| Compound | Symmetry | Case | Method | Remark | Result |
|---|---|---|---|---|---|
| alpha-quartz SiO2 | P3221 | C on Si's site next to Ge on Si's site, net spin 1 μB at charge -1 and 0 μB at charge -2 | HISS | one charge is never the lowest (negative U); the same atoms are lower as another defect; such barriers missed their lab check, and real ones can be far lower | classical barrier for electron capture at charge state -1 (configuration-coordinate diagram) 0.01 eV; Marcus barrier for conduction-band electron capture by the -1 charge state 0.01 eV |
| alpha-Al2O3 | R-3c | C on O's site, net spin 2 μB at charge 0 and 1 μB at charge -1 | DD-r²SCAN | from an extrapolated curve; such barriers missed their lab check, and real ones can be far lower | height of the crossing point above the initial-state minimum in the configuration coordinate diagram, hole capture at q = -1 2.13 eV |
| 4H-carborundum | P6$_3$mc, No. 186 | titanium–hydrogen defect pair (Ti$_{\mathrm{Si}}$–H$_{\mathrm{i}}$), at the k site of the Si sublattice, magnetization 1 μB (charge state 0) and 0 μB (charge state -1), metastable geometry in charge state 0 | DFT (r2SCAN) | one charge is never the lowest (negative U); from an extrapolated curve; such barriers missed their lab check, and real ones can be far lower | height of the crossing point above the initial-state minimum in the configuration coordinate diagram, hole capture at q = -1 0.03 eV |
| monoclinic hafnium(IV) oxide | - | fluorine–titanium defect pair (F$_{\mathrm{O}}$–Ti$_{\mathrm{Hf}}$), 3-coordinate O site, mean O–Hf bond length 2.08 Å, spin-only moments 1 μB (charge 0) and 2 μB (charge -1) | hybrid DFT (HSE06) | such barriers missed their lab check, and real ones can be far lower | classical barrier for electron capture at charge state 0 (configuration-coordinate diagram) 0.01 eV; Marcus barrier for conduction-band electron capture by the 0 charge state 0.01 eV |
| elemental silicon | - | nitrogen–tin defect pair (N$_{\mathrm{Si}}$–Sn$_{\mathrm{Si}}$), net magnetization 0 μB (q = +1), 1 μB (q = 0) | DFT (r2SCAN) | from an extrapolated curve; such barriers missed their lab check, and real ones can be far lower | height of the crossing point above the initial-state minimum in the configuration coordinate diagram, hole capture at q = 0 0.02 eV |
| beta-Ga2O3 | C2/m | interstitial H next to interstitial O, net spin 1 μB at charge 0 and 0 μB at charge -1, in a metastable form at charge 0 | DD-r²SCAN | one charge is never the lowest (negative U); the carrier changes its orbital on the way; such barriers missed their lab check, and real ones can be far lower | classical barrier for electron capture at charge state 0 (configuration-coordinate diagram) 0.05 eV; Marcus barrier for conduction-band electron capture by the 0 charge state 0.12 eV |
| gallium mononitride | - | germanium–lithium defect pair (Ge$_{\mathrm{Ga}}$–Li$_{\mathrm{Ga}}$), net magnetization 2 μB (q = +1), 1 μB (q = 0) | DFT (r2SCAN) | the carrier changes its orbital on the way; one charge would lose its carrier to a band; from an extrapolated curve; such barriers missed their lab check, and real ones can be far lower | height of the crossing point above the initial-state minimum in the configuration coordinate diagram, hole capture at q = 0 0.10 eV; Marcus barrier for hole capture in charge state 0 0.10 eV |
| rutile (titanium(IV) oxide) | - | osmium dopant on a titanium site, net magnetization 3 μB (q = +1), 2 μB (q = 0) | hybrid DFT (HSE06) | the carrier changes its orbital on the way; depends on the cell's size; from an extrapolated curve; such barriers missed their lab check, and real ones can be far lower | classical barrier for electron capture at charge state +1 (configuration-coordinate diagram) 0.02 eV |
| HfZrO4 | Pc | Mg on Hf's site next to a vacancy of O, on the O site with 2 Hf + 1 Zr neighbours at a mean 2.11 Å, net spin 1 μB at charge +1 and 0 μB at charge 0 | hybrid DFT (HSE06) | one charge is never the lowest (negative U); the host also self-traps holes; from an extrapolated curve; such barriers missed their lab check, and real ones can be far lower | height of the crossing point above the initial-state minimum in the configuration coordinate diagram, hole capture at q = 0 0.06 eV; Marcus barrier for hole capture in charge state 0 0.06 eV |
| cassiterite (tin(IV) oxide) | - | oxygen monovacancy, net magnetization 0 μB (q = +2), 1 μB (q = +1) | HISS | such barriers missed their lab check, and real ones can be far lower | height of the crossing point above the initial-state minimum in the configuration coordinate diagram, hole capture at q = +1 1.05 eV |